Simulation summary

| Compound | Case | Method | Remark | Ionisation energy [eV] |
|---|---|---|---|---|
| Pb<sub>3</sub>SO<sub>6</sub> | nanosheet | PBE | - | 5.92 |
| In2Ga4Se3S3 | sheet, +1.5% uniaxial strain along a shortest lattice vector | PBEsol | doubtful | 5.99 |
| WMoS<sub>2</sub>Se<sub>2</sub> | nanosheet | r2SCAN+D3(BJ)-ATM+SOC | doubtful | 5.37 |
| SnPtS2Se2 | sheet | PBE | - | 5.42 |